Within HSE06 on r2SCAN geometries, an ordered alloy with Si on 1 of 16 Ge sites in Ge [Fd-3m] (neutral Ge15Si cell of symmetry R3m, in tension along [111], other stresses relaxed) (remark: not checked against measurements; a rough estimate, from a coarse k-mesh; earlier instabilities weren't tested) is found to have an ideal tensile strength (estimated at r2SCAN's peak strain) of 15.4 GPa.
TiB<sub>2</sub> [P6/mmm] (AlB<sub>2</sub> prototype, [2-1-10] tensile loading, all other stresses zero) was studied in r2SCAN (remark: this method missed its lab check; in r2SCAN an instability sets in before the peak), where its ideal tensile strength (first peak of the true stress) equals 75.0 GPa and its ratio of the ideal strength to the Young's modulus equals 0.115.
VSi2 [P6222] (C40 structure, in tension along [2-1-10], other stresses relaxed) was studied in r2SCAN (remark: this method missed its lab check; run without spin, though a magnetic state lies lower at the highest stress), where its ideal tensile strength (first peak of the true stress) equals 31.2 GPa and its ratio of the ideal strength to the Young's modulus equals 0.082.
Within RPBE, the Σ5 (210)[001] symmetric tilt grain boundary in CsCl-type NiAl (bicrystal model of 88 sites under tension normal to the boundary plane, in-plane strain held at zero, 0 K, min. width 5.7 Å, boundary-to-boundary distance 14 Å, 450 eV basis cutoff) (remark: not checked against measurements; usually a few % past an instability) is found to have an ideal tensile strength (the highest normal stress) of 16.4 GPa.